diamond cubic Si, Coᵢ-Zn(Si) pair, charge 0, spin 1/2, about Cs symmetry, nucleus: Si with 4 Si at 2.34 to 2.36 Å, 4.8 Å from the atom with the most spin | HSE (remark: the ground state is unsure; may be spin-contaminated; the isotropic part lacks core polarization) | ²⁹Si isotropic hyperfine coupling constant: 19.1 MHz | anisotropic ²⁹Si hyperfine constant b (A∥ = a + 2b): 5.43 MHz